Computed values

| crystal | space group | case | theory | remark | ΔE_sub [eV] |
|---|---|---|---|---|---|
| magnesium zinc oxide Mg2ZnO3 | P2/m | Au incorporated on the Zn sublattice (Au_{Zn}), 1 in every 8 substituted | PBEsol | - | 4.90 |
| half-Heusler yttrium platinum bismuth | - | Ni incorporated on the Pt sublattice (Ni_{Pt}), 1 in every 8 substituted | r²SCAN | doubtful | 1.33 |
| lithium zinc tin selenide Li2ZnSnSe4 | I-4 | Bi incorporated on the Zn sublattice (Bi_{Zn}), 1 in every 4 substituted | r²SCAN | doubtful: it includes the strain energy of another functional's geometry | 2.66 |
| lead tin sulfide Pb2SnS3 | P-3m1 | Au incorporated on the Pb sublattice (Au_{Pb}), 1 in every 8 substituted | PW91 | doubtful: it includes the strain energy of another functional's geometry | 2.34 |